First-principles data

Compound & Space group & Case & Method & Remark & Result \\
\hline
orthorhombic Ca$_3$Pd$_3$In(010) surface & Cmcm & - & RPBE & - & H adsorption energy (RPBE) -0.28 eV \\
rhombohedral La$_4$Mg$_3$In & R$\bar{3}$m & - & DFT (r2SCAN) & - & theoretical density 4.94 g/cm^3; formation energy with respect to competing phases 12 meV per atom; cohesive energy 3.17 eV/atom; DOS(E$_F$) 1.14 per eV per atom \\
Y4CN & R-3m & - & DFT (r2SCAN) & - & magnetization M 0.13 μB/atom \\
Hf3InC2 & P63/mmc & - & DFT (r2SCAN) & - & magnetization M 0.00 μB/atom \\
ThIr2Si2 & I4/mmm & (001) surface & DFT (r2SCAN) & - & work function 2.58 eV \\
orthorhombic ScTe$_2$S & Cmcm & - & r2SCAN+D4 & - & volume per atom 25.4 A^3/atom \\
rhombohedral ScTaC$_2$ & R$\bar{3}$m & - & r2SCAN+rVV10 & metallic, and in good metals electrons carry most of the heat & Wiedemann–Franz estimate of the electron thermal conductivity in r2SCAN at 300 K 40.00 W/m·K; average sound velocity v$_m$ 5.10 km s⁻¹; maximum sound velocity over all directions 7.71 km s⁻¹; slowest speed of sound in any crystal direction 4.46 km s⁻¹; polycrystalline specific acoustic impedance ρv_L 67.0 MRayl; minimum lattice thermal conductivity at 300 K (Cahill model) 1.40 W/m·K \\
SrGa2 & P6/mmm & - & DFT (r2SCAN) & - & enthalpy of formation -0.60 eV/atom \\
monoclinic Ba$_2$GeSe$_4$ & P2$_1$/m & - & the study of doping limits (r2SCAN+rVV10, against HSE06's band edges) & - & n-type pinning energy below the CBM 0.38 eV \\
monoclinic FePd$_6$ & C2/m & - & DFT (r2SCAN) & - & volume per atom 14.6 A^3/atom \\
triclinic Fe$_4$Ni$_3$ & P$\bar{1}$ & - & DFT (r2SCAN) & - & theoretical density 8.41 g/cm^3; formation energy with respect to competing phases 30 meV per atom; cohesive energy 4.71 eV/atom; DOS(E$_F$) 0.69 per eV per atom \\
Sr4Ti3Nb2O15 & R-3m & (01-12) surface & DFT (r2SCAN) & may be polar & E$_{surf}$ 1.56 J m⁻² \\
triclinic BiCoO(AsO$_4$) & P$\bar{1}$ & - & r2SCANh & - & volume per atom 13.2 A^3/atom \\
tetragonal KMgP & P4/nmm & - & r2SCAN+rVV10 & - & shear modulus μ 22 GPa; E-modulus 56 GPa \\
orthorhombic Ca$_2$Pd$_2$Cd & Immm & - & DFT (r2SCAN) & - & theoretical density 5.95 g/cm^3; formation energy with respect to competing phases -22 meV per atom; cohesive energy 3.36 eV/atom; DOS(E$_F$) 0.40 per eV per atom \\
rhombohedral CaZr$_4$Se$_8$ & R$\bar{3}$m & - & r2SCAN+rVV10 & - & minimum swap energy ΔE$_{swap}$ over pairs of unlike atoms 1.02 eV \\